DFT results

[PBEsol+D3(BJ)] KNa2P(100) (space group Pmmn), 9.8 Å film (remark: doubtful: it includes the strain energy of another functional's geometry): surface energy = 0.67 J/m²
[PET-OMat-S (machine-learned potential)] MgLaCd (space group Cmcm): energy of formation = -0.22 eV per atom
[r²SCAN] CaCo6Sb4 (space group P-6m2), point defect V_Co^0 (11-fold site), 33-atom cell, from the pure elements: defect formation energy = 0.29 eV
[HSE] K2TiFeO6 (space group P4mm): density of states within about 0.4 eV of the Fermi level = 0.096 states/eV per atom, spin polarisation near the Fermi level = 39.92 %, largest spin moment on one atom = 2.461 μB
[GGA-PBEsol] InGaSe3 (space group Cc): hole mass (harmonic mean over directions) = 0.248 m_e, shear modulus (Hill average) = 16.05 GPa, Young's modulus (Hill average) = 40.62 GPa, Poisson's ratio (Hill average) = 0.266, longitudinal speed of sound in a polycrystal = 3.082 km/s
[HSE] Ti2Ru(010) (space group Cmcm), 6.6 Å film (remark: doubtful: it includes the strain energy of another functional's geometry): surface energy = 2.75 J/m²
[OFR2] A15 V3Al: density of states within about 0.4 eV of the Fermi level = 1.376 states/eV per atom, spin polarisation near the Fermi level = -5.68 %, largest spin moment on one atom = 0.330 μB
[LDA] ZrIn3(100) (space group I4/mmm), 4.2 Å film: density of states within about 0.2 eV of the Fermi level = 0.984 states/eV per atom